DFT results

Formula	System	Method	Remark	Result
amorphous SiO2 with 4.1 OH per nm²	band of the bend of OH bonded to Si (mixed with the Si-O stretch of OH bonded to Si; motion of the slab's own bonds; one mode per cell) at the reacting site after the step O-H* + Si2Cl6 → O-Si(SiCl3)Cl2* + HCl (SiCl3 = trichlorosilyl), 1.5 nm² cell	DFT (PBEsol)	not checked against measurements; one small patch, and a learned potential made the glass; the product may have lower forms	infrared intensity I⊥ (per cell, field perpendicular to the surface plane) 44 km/mol
clean (2 × 1) Si(001) surface	band of the scissor of NH2 bonded to Si (one mode per cell) at the reacting site after the step NH3(g) → NH2* + H* (at the two atoms of one dimer (bare Si and bare Si)), cell area 2.4 nm²	DFT (PBEsol)	not checked against measurements; the product may have lower forms; rough, from few k-points	IR intensity per cell summed over both in-plane directions 18 km/mol